Simulation summary

Compound, Symmetry, Case, Theory, Remark, Principal titanium-47 hyperfine parameter closest to zero [MHz], Intermediate-magnitude principal value of the ⁴⁷Ti hyperfine tensor [MHz], Largest-magnitude principal value of the ⁴⁷Ti hyperfine tensor [MHz], Core correction A_1c to the isotropic ⁴⁷Ti HFCC [MHz]
rutile TiO2, P42/mnm, "Ru on Ti's site, charge +2, spin 1, about C2 symmetry, nucleus: Ti with 6 O at 1.89 to 2.13 Å, 3.66 Å from the atom with the most spin, mean of 2 alike", HSE, hardly checked against measurements for such a metal, -1.00, -1.00, -1.72, 0.14